Calculated properties

Formula  Space group  System  Functional  Remark  Result
AlB2N3  Amm2  at 3 GPa  HSE06@PBE  -  calculated band gap 3.6 eV
Zr3HfO8  P-42m  +2% biaxial strain in the (001) plane, other dimensions held  DFT (PBEsol)  -  mean distance to the nearest neighbour 2.081 Å; shortest distance from Zr to its first shell of neighbours 2.092 Å
Li3TaO4  Pmn21  +1% uniaxial strain along [001], other dimensions held  DFT (r2SCAN)  doubtful  hole mass (harmonic mean over directions) 3.521 m_e
InCu  R-3m  -  DFT (PBE)  doubtful: it includes the strain energy of another functional's geometry  energy relative to the P3m1 structure -27.10 meV/atom
TiPS3  R-3  +1% biaxial strain in the (0001) plane  PBE+D3(BJ)  -  lattice constant a 5.921 Å; lattice constant c 18.08 Å; density 3.177 g/cm³; mean distance to the nearest neighbour 2.152 Å; shortest distance from P to its first shell of neighbours 2.067 Å; longest distance from P to its first shell of neighbours 2.205 Å
Ge2N2O  Cmc21  +2.4% uniaxial strain along [001]  GLLB-SC  -  calculated smallest direct gap 4.323 eV
cobalt ditelluride  Pa-3  -  DFT (PBEsol)  -  density of states within about 0.4 eV of the Fermi level 0.683 states/eV per atom
HfNbIr2O8  C2/m  +2% uniaxial strain along [001], other dimensions held  SevenNet-0 (machine-learned potential)  -  energy relative to the unstrained cell 3.279 meV/atom; uniaxial stress, positive in tension 4.371 GPa
Nb5N6  P63/mcm  +3% biaxial strain in the (0001) plane  DFT (PBEsol)  -  calculated band gap 0.0 eV
VBiSe4  Cmmm  -  MACE-MPA-0 (machine-learned potential)  -  lowest optical phonon at the zone centre (negative if imaginary) -40.29 cm⁻¹
Zr2Al3C4  P63/mmc  -1% biaxial strain in the (11-20) plane  DFT (PBE)  -  strain normal to the (11-20) plane 0.524 %
ZnPd3O4  Pm-3n  -  DFT (PBE)  -  bulk modulus 173 GPa